DFT results

crystal & case & functional & remark & result \\
\hline
polar orthorhombic (Pca21) Hf0.5Zr0.5O2 with La on 6.25% of the cation sites and compensating vacancies on 1.56% of the O sites & clamped to the polar phase's (111) plane at -3% biaxial strain, in its own lowest orientation, one quasi-random Hf15Zr15La2O63 cell & HSE06 on r2SCAN+rVV10 geometries & not checked against measurements & computed energy gap (counting any defect levels) 5.3 eV \\
anatase-type TiO$_2$–SnO$_2$ superlattice with (100) stacking & 1 and 1 cation planes in turn, stress-free, space group Pmma & HSE06 on r2SCAN+rVV10 geometries & not checked against measurements & computed energy gap 3.6 eV \\
polar orthorhombic (Pca21) HfO2 with La on 3.12% of the cation sites, Gd on 3.12% of the cation sites and compensating vacancies on 1.56% of the O sites & stress-free, one quasi-random Hf30LaGdO63 cell, uniform polarization reversal with the polar and spacer layers swapping roles & HSE06 on r2SCAN+rVV10 geometries & another path to the same state is lower; 4f levels left out & computed energy gap (at the transition state) 5.1 eV \\
CaTiO$_3$ (perovskite, 8 f.u. cell, 3 Hf in place of Ti) & one quasi-random cell, stress-free, space group P1 & HSE06 on r2SCAN+rVV10 geometries & not checked against measurements & computed energy gap 4.1 eV \\
wurtzite AlN with Sr on 8.33% of the cation sites and Ti on 8.33% of the cation sites & stress-free, one quasi-random Al40Sr4Ti4N48 cell & DFT-HSE06 & this method missed its lab check & computed energy gap (counting any defect levels) 2.9 eV \\
polar orthorhombic (Pca21) HfO2 with Al on 12.5% of the cation sites and compensating vacancies on 3.12% of the O sites, with the dopants filling adjacent cation planes in turn, normal to the polar phase's a axis & stress-free, Hf28Al4O62 cell, uniform polarization reversal with oxygen crossing the cation planes, through Pbcm & HSE06 on r2SCAN+rVV10 geometries & - & computed energy gap (at the transition state) 5.0 eV \\
vacancy-compensated Ga-doped Hf$_{0.5}$Zr$_{0.5}$O$_2$ in the antipolar Pbca structure, 6.25% Ga on cation sites, 1.56% V_O on O sites & clamped to the polar phase's (001) plane at 0% biaxial strain, in its own lowest orientation, one quasi-random Hf15Zr15Ga2O63 cell & DFT-r2SCAN & not checked against measurements & computed energy gap (counting any defect levels) 4.1 eV \\
tetragonal (P42/nmc) Hf0.25Zr0.75O2 with Ge on 6.25% of the cation sites & stress-free, one quasi-random Zr23Hf7Ge2O64 cell & HSE06 on r2SCAN+rVV10 geometries & not checked against measurements & computed energy gap (counting any defect levels) 5.9 eV \\
AbC AcB-stacked antiparallel bilayer HfS$_2$ & at -4% biaxial strain, sites lettered from the bottom, anions in capitals & HSE06 on r2SCAN+rVV10 geometries & not checked against measurements & computed energy gap 1.4 eV \\
wurtzite AlN alloyed with Sc at 29.2% of the cation sites & stress-free, one quasi-random Al34Sc14N48 cell, uniform polarization reversal through the layered hexagonal structure & HSE06 on r2SCAN+rVV10 geometries & - & computed energy gap (at the transition state) 2.9 eV \\
zincblende Al$_{0.75}$Sc$_{0.25}$N with 18.8% Zr and 6.25% charge-compensating vacancies on the cation sublattice & stress-free, one quasi-random Al24Sc12Zr9N48 cell & HSE06 on r2SCAN+rVV10 geometries & this method missed its lab check & computed energy gap (counting any defect levels) 2.5 eV \\
Mg-doped zincblende Al$_{0.75}$Sc$_{0.25}$N (6.25% cation substitution) with charge-compensating vacancies on 2.08% of the N sites & stress-free, one quasi-random Al33Sc12Mg3N47 cell & HSE06 on r2SCAN+rVV10 geometries & this method missed its lab check & computed energy gap (counting any defect levels) 1.4 eV \\
perovskite SrTiO3 with 4 Ba for Sr in 8 formula units & one quasi-random cell, (001) film at +1% biaxial strain, space group Ama2 & DD-PBE0 on r2SCAN+rVV10 geometries & not checked against measurements; for one orientation of the dopants & computed energy gap 3.6 eV \\
layered hexagonal Al$_{0.67}$Sc$_{0.33}$N, held flat, with Si substituted on 18.8% of cation sites and 6.25% of cation sites left vacant for charge compensation & stress-free, one quasi-random Al20Sc16Si9N48 cell & DFT-PBEsol & the same calculation in HSE06 missed its lab check & computed energy gap (counting any defect levels) 1.4 eV \\
polar orthorhombic (Pca21) Hf$_{0.5}$Zr$_{0.5}$O$_2$ with Gd on 3.12% of the cation sites and Ta on 3.12% of the cation sites & stress-free, one quasi-random Hf15Zr15GdTaO64 cell, lowest unconstrained path found for polarization reversal in 32 formula units & HSE06 on r2SCAN+rVV10 geometries & 4f levels left out & computed energy gap (at the transition state) 5.6 eV \\
polar orthorhombic (Pca21) ZrO2 with Ce on 9.38% of the cation sites & stress-free, one quasi-random Zr29Ce3O64 cell & DFT-r2SCAN & not checked against measurements & computed energy gap (counting any defect levels) 2.3 eV \\